Simulation summary

## SnGaHf4N2 (#187)
DFT-r2SCAN results
reflectance at 450 nm: 55 %
reflectance at 550 nm: 52 %
reflectance at 633 nm: 51 %
reflectance at 650 nm: 51 %

## Y2CuZn (P4/mmm)
DFT-r2SCAN results
reflectance at 450 nm: 40 %
reflectance at 550 nm: 44 %
reflectance at 633 nm: 48 %
reflectance at 650 nm: 48 %

## SrMg2In (P4/nmm)
DFT-r2SCAN results
reflectance at 450 nm: 68 %
reflectance at 550 nm: 72 %
reflectance at 633 nm: 64 %
reflectance at 650 nm: 64 %

## GaAg3La (#63)
DFT-r2SCAN results
reflectance at 450 nm: 45 %
reflectance at 550 nm: 63 %
reflectance at 633 nm: 63 %
reflectance at 650 nm: 64 %